DFT-LDA run on wurtzite AlN with 25% In on the cation sublattice, the In atoms filling neighboring basal planes in turn, Al36In12N48 supercell, zero stress (remark: the same calculation in r2SCAN+rVV10 missed its lab check) finished: optical permittivity perpendicular to c = 5.15, optical permittivity along c = 5.47
r²SCAN+rVV10 run on Pt_3 on monolayer h-BN, lowest-energy flat-lying configuration finished: shortest Pt-Pt distance within the cluster = 2.42 Å, shortest distance to a surface N atom = 2.03 Å, net Bader charge on the cluster = -0.23 e, net Hirshfeld spin moment on the cluster = 1.9 μB, adhesion energy against the free cluster frozen in this shape (positive if bound) = 1.50 eV
HSE run on amorphous In3GaZn2O8 with an amorphous Al2O3 overlayer, O atom (bonded to 1 H at 0.98 Å, 1 Al at 2.01 Å and 1 In at 2.12 Å; bonded to the added H; 0.7 Å into the amorphous In3GaZn2O8 from the interface) at an O vacancy with added 2 H (charge +2; 2.0 Å into the amorphous In3GaZn2O8 from the interface) in a stack (remark: one small model of the interface; includes a wider rearrangement of the stack; the passivant doesn't stay bonded at the defect) finished: intrinsic-atomic-orbital (IAO) charge of O (ground state) = -0.75 e
HSE06 on r²SCAN geometries run on amorphous InGaZnO4 generated with a cooling rate of 3 K/ps, In atom (bonded to 6 O; 2.85 Å from the defect) at interstitial H (charge -1; as a hydroxyl; nearest metals Ga at 2.3 Å, Ga at 2.5 Å, In at 2.7 Å, In at 2.9 Å and Ga at 2.9 Å) (remark: such values missed their lab check, which had only other elements; a learned potential made the glass; it may ionize in a larger cell; metals trap two of the electrons, and in HSE06 such forms are almost never as stable as charge +1; includes a lasting rearrangement of the glass; the sign means little, as η is near 1) finished: quadrupole coupling C_Q of ¹¹⁵In = 224 MHz
binary-encounter-Bethe (BEB) theory on Hartree-Fock orbitals with an ωB97M-V threshold run on gaseous RuH(PF3)4, name: hydridotetrakis(trifluorophosphine)ruthenium (remark: not checked against measurements; Hartree-Fock's electronic state may differ from DFT's) finished: peak total electron-impact ionization cross section = 23.6 Å², electron energy at the peak of the ionization cross section = 112 eV
LAK on r²SCAN geometries run on Ge (Fd-3m) with P on 3.12% of the Ge sites (1.4×10²¹ cm⁻³), periodic array of neutral dopants, at the undoped r2SCAN lattice, no spin-orbit coupling, conduction band edge taken at L (remark: the same calculation in HSE06 missed its lab check; the sampled k-points may miss some valleys) finished: optical effective mass of the electrons = 0.220 m_e, unscreened plasma energy = 2.93 eV
r²SCAN+rVV10 run on amorphous Si3N4 with 4.3 NH2 and 4.3 NH per nm², (cyclopentadienyl)tris(dimethylamido)hafnium adsorbed on a full inhibitor layer of butylamine (bound by BuNH2 → C4H11N*; 1.7 per nm²), less one molecule per cell,, 1.16 nm² cell (remark: one patch of a glass that a learned potential made; the slab has a lower form) finished: shortest distance from the molecule's C to the surface's H = 2.21 Å, height of the precursor's Hf above the undisturbed layer's top heavy atom = 0.2 Å, net Bader charge of the adsorbed molecule = 0.01 e
HSE run on wurtzite zinc oxide (#186), substitutional Co impurity at the Zn site, charge 0, spin 3/2, about C3v symmetry, nucleus: O with 4 Zn at 1.97 to 1.98 Å, 4.98 Å from the atom with the most spin, mean of 9 alike finished: principal ¹⁷O hyperfine value (smallest in size) = -0.25 MHz, principal ¹⁷O hyperfine value (middle in size) = -0.26 MHz, principal ¹⁷O hyperfine value (largest in size) = -0.69 MHz, core-polarization part of the isotropic ¹⁷O hyperfine coupling = 0.05 MHz
HSE run on diamond cubic silicon, interstitial F complexed with interstitial O, ground-state configuration in each charge state finished: change in formation energy at a hydrostatic volume change of -1.5% (charge +1, Fermi level at the valence band top) = 199 meV, change in formation energy at a hydrostatic volume change of +1.5% (charge +1, Fermi level at the valence band top) = -197 meV, change in formation energy at -2% biaxial strain in the (001) plane in the most favourable orientation (charge +1, Fermi level at the valence band top) = 408 meV, change in formation energy at +2% biaxial strain in the (001) plane in the most favourable orientation (charge +1, Fermi level at the valence band top) = -179 meV, change in formation energy at -1% strain under uniaxial stress along [110] in the most favourable orientation (charge +1, Fermi level at the valence band top) = 78 meV, change in formation energy at +1% strain under uniaxial stress along [110] in the most favourable orientation (charge +1, Fermi level at the valence band top) = -104 meV
r²SCAN run on GaAs (gallium arsenide) (#216), relaxed [100] tensile loading at a fixed hydrostatic pressure of 8 GPa, with the pressurized crystal as the stress and strain reference (remark: past the first instability in r2SCAN) finished: stiffness of the softest long-wavelength acoustic wave (at 27.5% tensile strain) = -1.7 GPa
r²SCAN-D4//ωB97X-D3(BJ) run on the gas-phase dissociation RhS → Rh + S (remark: not checked against measurements; a ground state's spin is unsure; an atom's spin-orbit lowering may be too small) finished: bond dissociation energy at 0 K = 3.81 eV
RPBE + dilute-defect thermodynamics run on Zr2Si (I4/mcm), interstitial Zr, in an open site, not as a dumbbell, lowest such form found (remark: not checked against measurements) finished: effective (Arrhenius) formation energy at 300 °C (stoichiometric crystal) = 6.03 eV, effective (Arrhenius) formation energy at 300 °C (0.2 at.% excess Si) = 6.80 eV, effective (Arrhenius) formation energy at 300 °C (0.2 at.% excess Zr) = 4.97 eV
r²SCAN + T-matrix and Boltzmann transport run on monoclinic HfO2 (P21/c), P on Hf's site, charge -1, P relaxed off the site, no free-carrier scattering, 1e20 defects/cm³, axes a < b < c (remark: this method missed its lab check on dopants that give free carriers; the defect's scattering is probably a little low; the host's anharmonic force constants fit less well than usual) finished: lattice thermal conductivity at 300 K (along a) = 11.1 W/(m K), lattice thermal conductivity at 300 K (along b) = 12.2 W/(m K), lattice thermal conductivity at 300 K (perpendicular to a and b) = 9.47 W/(m K)
r²SCAN+rVV10//rev-vdW-DF2 run on HCHO* dissociation to CH2* + O* on F/Ir(111) with 13.6 F atoms/nm², 1.03 nm² surface supercell (remark: the same calculation in rev-vdW-DF2 missed its lab check on clean surfaces' barriers; the barrier may be too high, as the path starts above the reactants' lowest state) finished: activation barrier from the adsorbed reactant = 1.68 eV, reverse activation barrier from the separately adsorbed products = 0.24 eV
RPBE ΔSCF on r²SCAN+rVV10 geometries run on gaseous triethoxoaluminium (Al(OEt)3), C atom (bonded to 3 H and C; one of 3 alike), isolated gas-phase molecule (remark: its lab check passed, but lacked some of these elements) finished: core-level C 1s binding energy (from the vacuum level, calibrated to one measured line) = 290.45 eV, core-level C 1s binding-energy shift (relative to C bonded to 4 H in gaseous CH4) = -0.39 eV
r²SCAN+rVV10 run on SiH4 on clean Ni(111), coverage 1.20 per nm², reacted: split into SiH3 (on Ni) and H (on Ni), 1 Si-H bond opened finished: shortest bond from adsorbate Si to surface Ni = 2.18 Å, shortest bond from adsorbate H to surface Ni = 1.57 Å
r²SCAN run on amorphous gallium-zinc oxide (2:1 Ga:Zn), Ga atom (bonded to 4 O; 3.72 Å from the defect) at an O vacancy (charge 0; the missing O was bonded to 1 Ga and 2 Zn; nearest metals Zn at 1.3 Å, Ga at 1.8 Å, Zn at 2.8 Å, Ga at 3.0 Å and Zn at 3.1 Å) (remark: not checked against measurements; a learned potential made the glass; includes a lasting rearrangement of the glass; with the core hole its sign may differ) finished: initial-state Ga 1s binding-energy shift (relative to its element's mean in the defect-free film) = -0.45 eV, initial-state Ga 1s binding-energy shift (relative to the same atom without the defect) = -0.11 eV
optB88-vdW//rev-vdW-DF2 run on the reaction BCl* → B* + Cl* on Rh(211) (remark: not checked against measurements) finished: reaction energy (each species adsorbed separately) = -0.54 eV
ωB97M-V//r²SCAN+rVV10 run on dried amorphous SiO2 surface exposing strained Si sites (free OH density 1.4 nm⁻²), reaction O-H* + HfCl4 → O-HfCl3* + HCl, 1.45 nm² surface unit cell (remark: not checked against measurements; one patch of a glass that a learned potential made; the slab has a lower form) finished: reaction energy (from the separated reactants to the adsorbed products) = -0.85 eV, reaction energy (from the separated reactants to the separated products) = -0.41 eV, desorption energy of the gaseous product = 0.43 eV
r²SCAN run on amorphous indium gallium zinc oxide with an atomic ratio of In:Ga:Zn = 1:2:1, In atom (neighbours O at 2.08, 2.12, 2.12, 2.18 and 2.23 Å; nearest metal Ga at 2.92 Å; 4.0 Å from the defect) at an O vacancy (charge +1; the missing O was bonded to 1 In, 1 Ga and 1 Zn; nearest metals In at 1.9 Å, Zn at 2.0 Å, Ga at 2.6 Å, Ga at 3.7 Å and Ga at 3.9 Å) (remark: not checked against measurements; a learned potential made the glass; this method's Ga and In couplings were 30 to 70% too small in two measured radicals; the isotropic part lacks core polarization; this form is never the stable one in HSE06) finished: isotropic ¹¹⁵In hyperfine coupling = 21.9 MHz, principal ¹¹⁵In hyperfine value (smallest in size) = 21.2 MHz, principal ¹¹⁵In hyperfine value (middle in size) = 21.4 MHz, principal ¹¹⁵In hyperfine value (largest in size) = 23.3 MHz
scalar-relativistic r²SCAN run on an isolated pair of neutral Ar and Ru atoms, lowest electronic state found, head-on collision, by centre-of-mass energy (remark: not checked against measurements) finished: distance of closest approach (at 1 eV) = 2.229 Å, distance of closest approach (at 3 eV) = 1.882 Å, distance of closest approach (at 10 eV) = 1.586 Å, distance of closest approach (at 30 eV) = 1.314 Å, distance of closest approach (at 100 eV) = 1.030 Å, distance of closest approach (at 300 eV) = 0.802 Å
optB88-vdW//rev-vdW-DF2 run on adsorbed Si atom on NiAl(110) with mixed Al–Ni termination (remark: the same calculation in rev-vdW-DF2 missed its lab check) finished: formation energy (against SiH4(g) and H2(g)) = 0.13 eV
rev-vdW-DF2 run on Al(C2H5)2Cl* fragmentation step giving Al(C2H5)Cl* + C2H5* on a θ-CuAl2(001) slab terminated by Al (remark: this method puts whole depositions too far uphill) finished: reaction energy (each species adsorbed separately) = -0.11 eV
CCSD(T)//ωB97X-D3(BJ) run on gas-phase dissociative electron attachment e⁻ + AlEtCl → AlCl + C2H5⁻ (remark: not checked against measurements) finished: thermochemical threshold energy at 0 K = 1.43 eV
r²SCAN run on amorphous indium gallium zinc oxide with an atomic ratio of In:Ga:Zn = 3:1:2, O atom (bonded to 2 In and 1 Zn; to 3 In and 1 Zn without the defect; 2.73 Å from the defect) at an O vacancy holding one H (charge -1; as H on metal; the missing O was bonded to 3 In; nearest metals In at 1.5 Å, In at 2.2 Å, Ga at 2.5 Å, In at 2.7 Å and In at 3.5 Å) (remark: such values missed their lab check; a learned potential made the glass; it may ionize in a larger cell; metals trap two of the electrons, and in HSE06 such forms are almost never as stable as charge +1; includes a lasting rearrangement of the glass) finished: quadrupole coupling C_Q of ¹⁷O = 1.49 MHz, field-gradient asymmetry η = 0.47
scalar-relativistic LDA run on B + K system (two neutral atoms in free space), lowest state found, head-on (180° c.m. scattering), c.m. energies (remark: not checked against measurements) finished: distance of closest approach (at 1 eV) = 1.738 Å, distance of closest approach (at 3 eV) = 1.532 Å, distance of closest approach (at 10 eV) = 1.225 Å, distance of closest approach (at 30 eV) = 0.977 Å, distance of closest approach (at 100 eV) = 0.726 Å, distance of closest approach (at 300 eV) = 0.487 Å
transition-state theory on optB88-vdW//r²SCAN+rVV10 run on bare Ru(0001) slab, tricarbonyl(trimethylenemethane)ruthenium adsorbed on a full inhibitor layer of C6H6 (bound by C6H6 → C6H6*; 2.5 per nm²), less one molecule per cell,, surface cell area 1.57 nm², p = 10 Pa (remark: not checked against measurements; with estimated vibrations) finished: log10 of the equilibrium fractional coverage by the intact molecule, ignoring reactions (250 °C) = 0.0
HISS run on peroxide defect (q = +2) formed by hole self-trapping in amorphous In-Ga oxide with In:Ga = 2:1, in a few-Å radius around an O site at the VB edge, original nearest neighbors Ga 1.82 Å, In 2.11 Å, In 2.25 Å (remark: a learned potential made the glass; not checked against measurements, and a related check on crystals missed; a single hole may be bound too weakly; one site in one model) finished: effective correlation energy U = -0.72 eV
transition-state theory on optB88-vdW//r²SCAN+rVV10 (no better than guessing on published processes) run on bare Mo(110) vs. amorphous Si3N4, NH2 and NH densities 4.3 and 4.3 nm⁻², initial uptake of tricarbonyl(cycloheptatriene)molybdenum after the inhibitor pyridine (100 Pa; a full layer wherever it stays), precursor pressure of 10 Pa (remark: r2SCAN+rVV10 missed its lab check on sticking probabilities; first steps on ideal surfaces, not a film's selectivity; one patch of a glass that a learned potential made; the slab has a lower form; this approach missed its lab check on selectivity; uptake on Mo(110) is rough) finished: log10 of the uptake rate on Mo(110) over that on Si3N4 (150 °C) = -27.4, log10 of the uptake rate on Mo(110) over that on Si3N4 (250 °C) = -22.5, log10 of the uptake rate on Mo(110) over that on Si3N4 (350 °C) = -19.2
PBE0-D4//rev-vdW-DF2 run on solid Ni(C4H10O2PS2)2 (C4H10O2PS2 has SMILES CCOP(=S)([S-])OCC), molecular crystal, space group P21/c, Z = 2 in the primitive cell (remark: the same calculation in rev-vdW-DF2 missed its lab check on differences between like compounds) finished: static sublimation energy (no vibrations) = 149.1 kJ/mol, sublimation enthalpy at 298 K = 145.7 kJ/mol, D4 dispersion part of the static sublimation energy = 160.5 kJ/mol
harmonic transition-state theory on RPBE//rev-vdW-DF2 run on decomposition of surface-bound CC(O)CO to surface-bound CC(C)O and oxygen adatom on Mo(111) finished: log10 of the forward rate constant in s⁻¹ (200 °C) = 4.5, log10 of the forward rate constant in s⁻¹ (300 °C) = 6.0, log10 of the forward rate constant in s⁻¹ (400 °C) = 7.1, log10 of the backward rate constant in s⁻¹ (300 °C, per site at unit coverages) = -0.8
PBE0-D3(BJ) run on gas-phase reaction Mn(mmp)2 → Mn(mmp) + mmp, mmp: 1-methoxy-2-methyl-2-propoxo finished: shortest Mn-O distance to the leaving ligand in the reactant = 1.894 Å, longest Mn-O distance to the leaving ligand in the reactant = 2.281 Å, total Wiberg-Mayer bond order to the leaving ligand = 0.61, Bader charge on the leaving ligand in the reactant = -0.73 e, electronic dissociation energy to unrelaxed fragments = 430 kJ/mol